formula, symmetry, system, functional, remark, result
Ga₂O₃ in the amorphous phase, -, "O atom (bonded to 3 Ga; 3.61 Å from the defect) at an O vacancy with one H 2.5 Å away (charge -1; as H on metal; the missing O was bonded to 3 Ga; the metals nearest to the vacant site are Ga at 1.1 Å, Ga at 1.6 Å, Ga at 2.5 Å, Ga at 3.1 Å and Ga at 3.4 Å)", DFT-r2SCAN, such values missed their lab check; a learned potential made the glass; metals trap two of the electrons, quadrupole coupling C_Q of ¹⁷O 4.99 MHz; field-gradient asymmetry η 0.59
4H-SiC, P63mc, "S on C's site next to interstitial C, 4H polytype, charge +1, C1 symmetry, local vibrational mode: the highest of 2 found about its light atoms, mainly a stretch of C-C", RPBE at r2SCAN's lattice, -, harmonic wavenumber 1376 cm-1
fluorine-passivated α-Al₂O₃(0001) with 10.2 fluorine atoms per nm², -, "ligand transfer F* + SnCl4 → Cl* + SnFCl3, which hands Cl to a top Al atom (originally bonded to 2 O and 2 F), 1.37 nm² surface cell", HSE06-D3(BJ)//r2SCAN+rVV10, not checked against measurements; the starting site has a lower form, "adsorption energy before reaction (negative if bound) -0.72 eV; reaction energy (from the separated reactants to the separated products) 0.51 eV; reaction energy (from the separated reactants to the adsorbed products, before desorption) -0.62 eV; desorption energy of the gaseous product 1.13 eV"
"S-covered Au(100) at a coverage of 5.9 S atoms/nm², starting from the clean surface", -, 1.34 nm² surface cell, r2SCAN+rVV10, "a rebuilt layer, which a real surface needn't reach", mean Bader charge before the modification (surface Au bonded to 1 S of the added atoms) -0.01 e; mean Bader charge after the modification (surface Au bonded to 1 S of the added atoms) 0.08 e; mean length of the intact back bonds to Au before the modification (surface Au bonded to 1 S of the added atoms) 2.894 Å; mean length of the intact back bonds to Au after the modification (surface Au bonded to 1 S of the added atoms) 2.927 Å
reaction Ru(C6H6)(chd)* → Ru(C6H6)* + chd* on Al-terminated RuAl(100) precovered with 6.2 CH3 per nm², -, "1.61 nm² cell, chd: 1,3-cyclohexadiene", harmonic transition-state theory on rev-vdW-DF2, "this method missed its lab check on clean surfaces' barriers; the path may rise further; only an estimate, as no saddle converged; may be too fast, as any rise to the separated fragments isn't counted; further bonds break past the saddle", "log10 of the forward rate constant in s⁻¹ (200 °C) -36.3; log10 of the forward rate constant in s⁻¹ (300 °C) -27.8; log10 of the forward rate constant in s⁻¹ (400 °C) -21.9; log10 of the reaction probability per collision from the gas (300 °C, if the layer doesn't block it) -39.1"
zinc-blende GaAs, -, "interstitial Pt, total spin moment of 1 μB in the +1 charge state and 0 μB in the 0 charge state", DFT-HSE06, -, mass-weighted displacement ΔQ between the charge states (+1/0) 4.95 amu^½ Å; largest displacement of an atom between the charge states (+1/0) 0.26 Å
near-interface V_Si at Al₂O₃/4H-SiC(0001), -, "Si-terminated (0001) 4H-SiC/Al₂O₃ interface 1, site 3.3 Å from it on the 4H-SiC side, bonded to 4 C", DFT-HSE06, one site in one model; the defect moves or rebonds away from this site; this method missed its lab check, transition level above valence band of 4H-SiC (+2/+1) 1.39 eV; transition level below conduction band of 4H-SiC (+2/+1) 1.75 eV; transition level above valence band of amorphous Al2O3 (+2/+1) 2.93 eV; transition level below conduction band of amorphous Al2O3 (+2/+1) 2.50 eV; transition level above valence band of 4H-SiC (+1/-1) 2.11 eV; transition level below conduction band of 4H-SiC (+1/-1) 1.03 eV
sphalerite (ZnS), -, "Cr-for-Zn substitution, total spin moment of 3 μB in the +1 charge state and 4 μB in the 0 charge state", DFT-HSE06, such energies were too low in their lab check, vertical emission energy if radiative (electron capture at charge +1) 2.04 eV; vertical photoionization energy (electron release from charge 0) 2.97 eV; vertical emission energy if radiative (hole capture at charge 0) 0.41 eV; vertical photoionization energy (hole release from charge +1) 1.34 eV